Computed values

Formula & Symmetry & System & Functional & Remark & Result \\
\hline
GaInAsSb & No. 160 & - & PBEsol & doubtful: it includes the strain energy of another functional's geometry & ΔHf -0.09 eV/atom \\
Sc2GaAlN4 & Imm2 & +1.5% uniaxial strain along [010] & PBEsol & - & unit cell dimension a 4.348 angstrom; lattice parameter b 4.436 angstrom; c lattice constant 17.02 angstrom; density 4.909 g/cm³; nearest-neighbor distance averaged over all atoms 2.074 angstrom; minimum distance from Sc to its nearest neighbors 2.085 angstrom \\
cadmium zinc aluminum oxide (CdZnAl4O8) & No. 216 & - & PBE & - & unit cell dimension a 8.337 angstrom; density 4.742 g/cm³; nearest-neighbor distance averaged over all atoms 1.958 angstrom \\
vanadium antimonide (V3Sb) & No. 223 & same cell size and shape as Ta3Sb & PBE & - & nearest-neighbor distance averaged over all atoms 2.727 angstrom; average V-site bond length (14 nearest neighbors) 3.079 angstrom \\
titanium tungsten nitride (TiWN2) & No. 166 & at 1.5 GPa & PBEsol & - & computed energy band gap 0.00 eV \\
Sc3YGaN5 & Cm & - & PBEsol & - & average volume per atom 11.6 Å³ per atom \\
Co3Ni & P2/m & - & EAM (force field) & - & lowest zone-center optical phonon frequency (negative if imaginary) 111.0 cm^-1 \\
calcium lead zirconium oxide (CaPbZr2O6) & No. 99 & - & SevenNet-l3i5 (machine-learned potential) & - & lowest zone-center optical phonon frequency (negative if imaginary) -40.06 cm^-1 \\
YScInAlO6 & R3 & +1.5% uniaxial strain along [1-100] & PBEsol & - & computed minimum direct band gap 3.701 eV \\
WMoS2Se2 & No. 156 & +2.4% [11-20]/[0001] shear strain & PBE+D3(BJ) & - & nearest-neighbor distance averaged over all atoms 2.456 angstrom; minimum distance from W to its nearest neighbors 2.411 angstrom; first-shell W bond distance (max.) 2.531 angstrom \\
MnP-type FeP & - & biaxially strained by -1% in the (010) plane & PBEsol & doubtful & N(E) within ~0.2 eV of EF 0.303 states/eV per atom \\
titanium tin sulfide (TiSn2S6) & - & freestanding sheet & SCAN & - & E_vac − E_CBM 5.82 eV \\
Mg2GeSiN4 & Pc & - & PET-MAD-S 1.6+D3(BJ) (machine-learned potential) & - & bulk modulus 169 GPa \\
niobium selenide (NbSe2) & - & freestanding sheet, biaxial in-plane strain ε = +2.4% & LDA & without LO-TO splitting & highest Γ-point phonon frequency 279 cm^-1 \\
HfMoSe3Te & P3m1 & +1.12% shear strain between [11-20] and [0001] & r2SCAN+rVV10 & - & nearest-neighbor distance averaged over all atoms 2.638 angstrom; minimum distance from Te to its nearest neighbors 2.874 angstrom; first-shell Te bond distance (max.) 2.878 angstrom \\
barium yttrium tantalum fluoride (Ba2YTaF12) & No. 21 & - & LDA & - & average volume per atom 14.5 Å³ per atom \\
HgBa2CdO4 & P4/mmm & - & RPBE+U & - & N(E) within ~0.2 eV of EF 0.144 states/eV per atom \\
lead zirconium titanium oxide (Pb2ZrTiO6) & No. 99 & ordered, space group P4mm, 33% unlike pairs & r2SCANh & - & computed energy band gap 2.96 eV \\
δ1-MoN & - & -1% uniaxial deformation along [1-100] & PBEsol & - & average lateral strain 0.230 % \\
HfGe2N4 & No. 6 & - & PBE & - & density 6.407 g/cm³; nearest-neighbor distance averaged over all atoms 1.891 angstrom; unit cell dimension a 8.201 angstrom; lattice parameter b 3.227 angstrom; c lattice constant 8.269 angstrom; conventional unit cell angle β 115.9 ° \\
lead tin germanide (PbSnGe2) & No. 115 & - & PBE & - & computed energy band gap 0.00 eV \\
hafnium zirconium niobium nitride (Hf2ZrNbN4) & No. 25 & - & PBE & - & average volume per atom 11.6 Å³ per atom \\
ZnB4Sn & Pmmm & - & PBEsol & - & first-shell Sn bond distance (max.) 2.616 angstrom \\
Mn-Sn compound Mn3Sn & No. 194 & NM calculation & PBEsol & - & unit cell dimension a 5.385 angstrom; c lattice constant 4.103 angstrom; density 9.137 g/cm³; nearest-neighbor distance averaged over all atoms 2.456 angstrom \\